Simulation summary

Task: estimate the r²SCAN+rVV10 result for the (100) surface of zirconium disulfide [P2₁/m] (t_film = 4.8 Å).
Answer: EA 5.02 eV